Task: estimate the r2SCAN result for RuIr3O8 [Immm].
Answer: spectral bandwidth of optical hyperbolicity 0.00 eV, chroma √(a*² + b*²) 22, perceptual lightness L* 52, CIE a* 21, yellowness (b*) 8 and smallest principal plasma frequency ħω_p 2.59 eV

Task: estimate the r2SCAN result for Np$_{2}$Fe$_{3}$Co [P6$_{3}$/mmc].
Answer: spectral bandwidth of optical hyperbolicity 0.00 eV, chroma √(a*² + b*²) 2, perceptual lightness L* 81, CIE a* 1, yellowness (b*) 1 and smallest principal plasma frequency ħω_p 2.68 eV

Task: estimate the r2SCAN+rVV10 result for Ba$_{2}$SnSbO$_{6}$ [R3m].
Answer: spectral bandwidth of optical hyperbolicity 0.00 eV, chroma √(a*² + b*²) 45, perceptual lightness L* 65, CIE a* -12, yellowness (b*) 43 and fraction of incident solar radiation absorbed by a flat surface 79 %

Q: What does r2SCAN give for La$_{4}$MgRu [F$\bar{4}$3m]?
A: The spectral bandwidth of optical hyperbolicity is 0.00 eV, the chroma √(a*² + b*²) is 4, the perceptual lightness L* is 83, the CIE a* is 1, the yellowness (b*) is 4 and the smallest principal plasma frequency ħω_p is 1.28 eV.